BGe3Nb5 (P6_3/mcm, #193), (0001) facet by r2SCAN → WF 3.56 eV
CaPbSr (Pnma, #62), (0 1 0) facet, atoms: as cut, against: Si by band alignment in G0W0 (on r2SCAN's bands) → G0W0 ionization potential 3.87 eV, E_vac − E_CBM (G_0W_0) 3.15 eV, CBO with respect to Si (G₀W₀) 1.47 eV, hole injection barrier from Si (G0W0) -2.06 eV, minimum band offset relative to Si (G0W0) -2.06 eV
ZnNi4O5 (C2/m), neutral O vacancy by r2SCAN → total magnetic moment change ΔM upon vacancy formation 0.00 μ_B
Ca2MgO3 (P-3m1, #164), Li_{Mg} defect by r2SCAN, against HSE06's band edges → EA − EV 1.01 eV, energy separation between the deepest defect level and the nearest band edge 1.01 eV
A15 SnZr3, (2 1 0) facet by r2SCAN → WF 3.81 eV
Mo2O9P2 (Pnma, #62) by r2SCAN+U (remark: the magnetic order is undecided) → largest local moment 1.19 μ_B, volume magnetization μ0M 0.26 T, energy of the lowest non-ferromagnetic order relative to the ferromagnetic state 0.0 meV per magnetic atom
CsI3P (P2_1/c, #14), (1 2 -2) facet by the study of adsorption in HSE06 (starting from r2SCAN+rVV10's structures) → E_ads of CO (HSE06) -0.05 eV
Zr4GaC2 (P63/mmc) by r2SCAN+rVV10 → bulk modulus K 136 GPa
LiTi3S6 (P-3m1) by r2SCAN+rVV10 → average volume per atom 17.8 Å³ per atom
D022 vanadium trialuminide, (1 1 1) facet by r2SCAN → E_surf 1.95 J/m2
B9MgN (R-3m, #166), Fe_{B} defect by the study of a defect (r2SCAN, against HSE06's band edges) → defect formation energy at mid-gap under the most favorable growth conditions 4.69 eV, defect formation energy E_f (most stable site, EF at mid-gap, growth conditions favoring the defect) 4.69 eV
Bi3Y5 (P6_3/mcm, #193) by r2SCAN+rVV10 → shear modulus 36 GPa, modulus of elasticity 91 GPa